| compound | symmetry | system | theory | calculated energy band gap [eV] |
|---|---|---|---|---|
| cubic ZrCuPdAl | F-43m, No. 216 | same cell size and shape as ZrIrPdAl | HSE06 | 0.00 |